Simulation summary

SrYScTe4 in Pnma / r2SCAN+rVV10 / formation energy -1.70 eV/atom
monoclinic RbMn$_2$S$_4$ (rubidium manganese sulfide) in P2/m / r2SCAN / formation energy -1.00 eV/atom
B20 ruthenium monosilicide / HSE06 / formation energy -0.86 eV/atom; vs experimental value: RuSi (phase not stated): formation enthalpy -67 kJ/mol (298 K)
perovskite YTiO$_3$ in Pnma / r2SCAN / formation energy -3.53 eV/atom
La2Mn2Co15 in R-3m / r2SCAN / formation energy -0.02 eV/atom
monoclinic CsAsF$_4$ (cesium tetrafluoroarsenite) in P2$_1$ / r2SCAN / formation energy -2.58 eV/atom
tetragonal SrCuF$_4$ (strontium copper fluoride) in I4/mcm / r2SCAN / formation energy -3.06 eV/atom
monoclinic Zr$_2$SeS$_2$ in C2/m / r2SCAN / formation energy -1.77 eV/atom
tetragonal Sc-Mg-Ru compound Sc$_3$MgRu$_2$ in P4/mmm / PBEsol / formation energy -0.44 eV/atom
hexagonal Mg$_2$Ge$_3$O$_8$ in P6$_3$mc / r2SCAN+U / formation energy -2.27 eV/atom
Na3Nb12O31 in Pm / r2SCAN / formation energy -2.79 eV/atom
Ag2GaTe3 in Cc / r2SCAN+rVV10 / formation energy -0.17 eV/atom
ilmenite-type TiSnO$_3$ / r2SCAN+rVV10 / formation energy -2.59 eV/atom
tetragonal AuSn$_3$Se$_2$ (gold tin selenide) in I4/mmm / r2SCAN+rVV10 / formation energy -0.32 eV/atom
orthorhombic ZrSi$_2$ (zirconium disilicide) in Fddd / r2SCAN / formation energy -0.53 eV/atom; vs experimental value: ZrSi2 (Cmcm): formation enthalpy -162 kJ/mol
tetragonal Ca$_2$Ni$_6$As$_5$ (calcium nickel arsenide) in I4/mmm / r2SCAN / formation energy -0.60 eV/atom
trigonal Ti$_6$O (titanium oxide) in P$\bar{3}$1c / r2SCAN / formation energy -0.89 eV/atom
orthorhombic CuGeAsSe in Pmn2$_1$ / HSE06 / formation energy -0.21 eV/atom
tetragonal Y$_5$AlS$_4$ (yttrium aluminum sulfide) in I4/m / r2SCAN / formation energy -1.88 eV/atom
monoclinic SrBiO$_3$ / r2SCAN / formation energy -2.00 eV/atom
tetragonal Ba-Zn-Sn compound BaZn$_2$Sn$_2$ in P4/nmm / r2SCAN / formation energy -0.47 eV/atom
orthorhombic MnFe$_{14}$Ge (manganese iron germanide) in Cmmm / r2SCAN / formation energy 0.00 eV/atom
monoclinic AsN$_9$ in P2$_1$/c / HSE06+D3 / formation energy 0.71 eV/atom
tetragonal Zn$_4$BeS$_5$ (zinc beryllium sulfide) in I$\bar{4}$ / r2SCAN / formation energy -1.02 eV/atom
LiNbO3-type zinc metatitanate in R3c / r2SCAN+U / formation energy -2.64 eV/atom; vs experimental value: ZnTiO3 (R-3): formation enthalpy -309.1 kcal/mol (298 K)
HfCo3Al2 in P-3m1 / r2SCAN / formation energy -0.51 eV/atom
RuSb4 in C2/m / r2SCAN / formation energy -0.12 eV/atom
monoclinic SrCa$_3$Sn$_4$O$_{12}$ (strontium calcium tin oxide) in Pm / r2SCAN+rVV10 / formation energy -2.57 eV/atom
trigonal Ga$_4$Cr$_2$O$_9$ (gallium chromium oxide) in P$\bar{3}$c1 / r2SCAN / formation energy -2.17 eV/atom
tetragonal Lu$_2$PtN$_2$ (lutetium platinum nitride) in I4/mmm / r2SCAN / formation energy -1.65 eV/atom
tetragonal GdFe$_5$Si$_3$ (gadolinium iron silicide) in P4/mmm / r2SCAN / formation energy -0.36 eV/atom
hcp Ru in P63/mmc / r2SCAN / formation energy 0.00 eV/atom